Calculated properties

DD-r2SCANH gives CF-type CaAl2O4 a theoretical band gap of 8.44 eV.
r2SCAN+rVV10 gives CsCl-type RuSi a volume of 12.3 Å³ per atom.
the study of doping limits (r2SCAN+rVV10, against HSE06's band edges) predicts that CsZnScTe3 (space group Cmcm) has a p-type doping limit above the valence-band top of -0.68 eV and a n-type doping limit below the conduction-band bottom of 0.27 eV.
r2SCAN predicts that magnesium-doped GaAs containing 40 mol% AlAs, with a dopant concentration of 10^18.2 cm⁻³, after growth in 10^−1 bar of hydrogen at 500 °C and anion share 0.2 followed by annealing at 400 °C has a log10 of the holes per cm³ of 18.06, an acceptor level of 0.0377 eV, a log10 of the compensating charge per cm³ of 13.78 and a supersaturation of 0.153 eV.
GGA-PBE predicts that NiCuBe2 (space group Fm-3m) has an energy of formation of -0.27 eV per atom.
r²SCAN gives Ni3OsP2 (space group P-4m2) a density of 9.56 g/cm³, an energy above competing phases of 16 meV/atom, a cohesive energy of 5.26 eV/atom and a states at Fermi level of 0.42 per eV per atom.
r2SCAN+rVV10 gives chalcopyrite MgSnAs2 a volume of 27.4 Å³ per atom.
band alignment in G0W0 (on r2SCAN's bands) gives the (0001) Sn2GeS6 surface (space group P-31m) (against: ZnO) an ionisation energy by G0W0 of 7.67 eV, an electron affinity by G0W0 of 5.34 eV, a barrier for electrons from ZnO by G0W0 of -0.71 eV, a barrier for holes from ZnO by G0W0 of 0.14 eV and a limiting barrier from ZnO by G0W0 of -0.71 eV.
GGA-PBE predicts that CeRh2Si2 (space group I4/mmm) has an energy of formation of -1.06 eV per atom.
HSE gives TlYS2 (space group R-3m) a theoretical least direct gap of 3.25 eV.
rev-vdW-DF2 predicts that LiOH·H2O (space group C2/m) has an energy of formation of -1.35 eV per atom. In the lab, it shows a formation enthalpy of -790.5 kJ/mol for LiOH(H2O) (298 K).
r2SCAN+rVV10 gives the (011) InSbO4 surface (space group P21212) a semilocal ionisation energy of 7.92 eV and a semilocal electron affinity of 6.52 eV.